DFT results

Within r2SCAN+rVV10, the band of the skeletal bend at C bonded to Ni, O and Ru (mixed with the skeletal bend at Ni bonded to three C and three Ru; the lower in wavenumber of 2 such; one mode per cell) at the reacting site after the step Ni(CO)4 → Ni(CO)3* + CO* on bare Ru(0001) (1.0 nm² cell) (remark: the product may have lower forms) is found to have a share of the assigned vibration in the band of 37 %.
The band of the symmetric Ru-C stretch of C bonded to O and Ru (one mode per cell) at the reacting site after the step O-H* + RuCpEt(CO)2 → O-Ru(C5H5)(CO)2* + C2H6 on α-cristobalite SiO₂(101) with a single-silanol density of 4.9 nm⁻² (cell covering 1.6 square nanometres) was studied in r2SCAN+rVV10 (remark: the product may have lower forms; less sure, as it couples to atoms that were held), where its share of the assigned vibration in the band equals 78 %.
Within r2SCAN+rVV10, the band of the in-plane vibration of H bonded to three Mo (mixed with the up-and-down vibration of H bonded to three Mo; the higher in wavenumber of 2 such; one mode per cell) at the reacting site after the step H2O → OH* + H* (H2O dissociates at a bond to H) on pristine Mo(110) (cell covering 1.1 square nanometres) (remark: the product may have lower forms) is found to have a share of the assigned vibration in the band of 60 %.
The band of the bend of OH bonded to Ga and W (mixed with the symmetric Ga-O stretch of OH bonded to Ga and W; the 2nd highest in wavenumber of 3 such; one mode per cell) at the reacting site after the step O-WF5* + H2O → O-WF4(OH)* + HF (earlier: WF6 binds at O-H and loses F as HF) on InGaZnO₄ (amorphous, surface OH: 6.9 nm⁻²) (cell covering 1.2 square nanometres) was studied in r2SCAN+rVV10 (remark: one small patch, and a learned potential made the glass; the product may have lower forms), where its share of the assigned vibration in the band equals 59 %.
The band of the rock of CH3 bonded to Si (the 3rd highest in wavenumber of 3 such; one mode per cell) at the reacting site after the step SiMe3(NMe2) → SiMe3* + NMe2* on bare β-Si3N4(0001) (1.5 nm² cell) was studied in r2SCAN+rVV10 (remark: the product may have lower forms), where its share of the assigned vibration in the band equals 76 %.